{"formula": "AbA Ba-stacked BP on MoSSe, with the MoSSe atomic planes S, Mo, Se from the bottom up", "case": "stacking listed bottom to top, anions in uppercase, layers strained to a common in-plane lattice constant", "xc": "rev-vdW-DF2 with spin-orbit coupling", "remark": "not checked against measurements", "absolute K-point VBM position (referenced to the vacuum above) [eV]": -5.292, "fraction of the VBM probability density in layer 1 from the bottom [%]": 100, "fraction of the VBM probability density in layer 2 from the bottom [%]": 0.00, "K-valley conduction band edge E_c relative to the vacuum level on the upper side [eV]": -4.395, "fraction of the CBM probability density in layer 1 from the bottom [%]": 9, "fraction of the CBM probability density in layer 2 from the bottom [%]": 91}
{"formula": "heterostructure of monolayer SnS2 on polar monolayer CuBiP2S6", "case": "√3×√3-on-1×1 heterostructure, rotation angle θ = 30°, misfit strain in the polar layer, which is polarized toward the SnS2 on its Cu-containing side", "xc": "optB86b-vdW", "remark": "not checked against measurements", "E_v vs. top-surface vacuum level [eV]": -6.142, "conduction band edge E_c relative to the vacuum level on the upper side [eV]": -5.372}
{"formula": "a bilayer of α-In2Se3-type In2S3 (fourfold side down) on α-In2Se3-type In2S3 (fourfold side up) in AcBbA BcCaB stacking", "case": "under a vertical pressure of 2 GPa, sites lettered from the bottom, anions in capitals", "xc": "rev-vdW-DF2", "remark": "not checked against measurements; a layer's own planes slip at some shifts, so it may keep its form only by symmetry", "E_v vs. top-surface vacuum level [eV]": -7.204, "conduction band edge E_c relative to the vacuum level on the upper side [eV]": -6.296}